Computed values

r2SCAN gives an O atom (bonded to 2 Ga and 1 Zn; 3.70 Å from the defect) at interstitial H (charge -1; as H on metal; nearest metals Ga at 1.8 Å, Zn at 1.8 Å, Zn at 2.0 Å, Ga at 2.7 Å and In at 3.5 Å) in a-InGaZnO$_{4}$ obtained at a quenching rate of 270 K ps⁻¹ (remark: not checked against measurements; a learned potential made the glass; usually not the lowest form at this charge; without the cell's charged background, about 0.2 eV higher per unit of positive charge; with the core hole its sign may differ) an O 1s BE shift (initial state only) vs. mean O BE of the defect-free film of -0.04 eV and a ΔE$_{B}$(O 1s, initial state) with respect to the same site in the defect-free cell of -0.31 eV.

optB88-vdW//r²SCAN+rVV10 gives the reaction Ru(chd)(CO)3 → Ru(CO)3* + chd* (Ru(chd)(CO)3 = tricarbonyl(1,3-cyclohexadiene)ruthenium) on bare Cu(111) (0.88 nm² cell) (remark: not checked against measurements) a reaction energy from the separated reactants to the adsorbed products, with the surface annealed of -1.24 eV.

r2SCAN predicts that a Ga atom (neighbours O at 1.84, 1.85, 1.88 and 1.90 Å; nearest metal Zn at 2.89 Å; 3.3 Å from the defect) at an O vacancy (charge +2; the missing O was bonded to 2 In, 1 Ga and 1 Zn; nearest metals Zn at 1.9 Å, Ga at 2.0 Å, In at 2.4 Å, In at 2.6 Å and Ga at 3.3 Å) in amorphous oxide with a metal composition of In:Ga:Zn = 2:1:2 (remark: not checked against measurements; a learned potential made the glass; without the cell's charged background, about 0.2 eV higher per unit of positive charge; with the core hole its sign may differ) has a Ga 1s BE shift (initial state only) vs. mean Ga BE of the defect-free film of 0.39 eV and a ΔE$_{B}$(Ga 1s, initial state) with respect to the same site in the defect-free cell of 0.65 eV.

ωB97M-V/SMD//B3LYP-D4 predicts that Ga–P bond oxidation in GaCl$_{2}$(H$_{2}$O)-PH$_{2}$ (GaP cluster model) by aqueous H$_{2}$O$_{2}$ (reactants plus 3 explicit H2O, etchant conc. 1 M, multistep oxidative route) (remark: this method missed its lab check; in ωB97M-V/SMD it lies below a neighboring minimum, so is no barrier from that side; includes the metal's uptake of water; the metal may hold too few waters) has a Gibbs energy ΔG of transition state 2 (transfer of hydrogen) relative to the infinitely separated reactants at 25 °C of -315.4 kJ mol⁻¹.

ωB97M-V/SMD//B3LYP-D4 gives the first transition state for hydrolysis of the Si-O bond of the SiO$_{2}$ cluster model Si(OSiH$_{3}$)$_{3}$-OSiH$_{3}$ in aqueous solution (3 further explicit waters, in pure water, associative path; at this point: Si-O forms) a Wiberg bond index of the Si–O bond to the leaving group of 0.70, an IAO net charge q(Si) of the central atom of 1.88 e, an IAO atomic charge on the departing O atom of -1.01 e and a Wiberg bond order (WBO) of the forming silicon–oxygen bond of 0.25.

harmonic transition-state theory on r²SCAN+rVV10//rev-vdW-DF2 gives the reaction CCC(CH2)CO* → CH2CCC* + CO* on Ru(10-15) (remark: the same calculation in rev-vdW-DF2 missed its lab check on barriers) a log10(k$_{1}$/s⁻¹), forward step, T = 200 °C of 3.4, a log10(k$_{1}$/s⁻¹), forward step, T = 300 °C of 5.3, a log10(k$_{1}$/s⁻¹), forward step, T = 400 °C of 6.6 and a common logarithm of the rate constant of the back reaction in s⁻¹ per site, at 300 °C and unit coverages of 0.1.

r²SCAN + transition-state theory gives H_O in a-GaZnO (Ga:Zn = 1:5) (averaged over sites) (remark: a learned potential made the glass; not checked against measurements) a common logarithm of the jump frequency in s⁻¹ for the lowest-barrier H migration step among metal cations, charge state +1, at 100 °C of -5.2, a common logarithm of the jump frequency in s⁻¹ for the lowest-barrier H migration step among metal cations, charge state +1, at 250 °C of 0.1 and a common logarithm of the jump frequency in s⁻¹ for the lowest-barrier H migration step among metal cations, charge state +1, at 400 °C of 3.1.

PBEsol on r²SCAN+rVV10 geometries gives a freestanding HfO$_{2}$ membrane with (111) faces and 8 cation layers, derived from the polar oIII polymorph (Pca2_1) (polar axis: c, cell area: 45 Å², adsorbed H$_{2}$O: 4 per face, H⁺ moved from positive to negative face: 1) (remark: not checked against measurements; some molecules are loosely bound and turn easily; sensitive to the arrangement of H) an E$_{vac}$ at the face with positive polarisation charge referenced to E$_{vac}$ at the face with negative polarisation charge of 1.11 eV.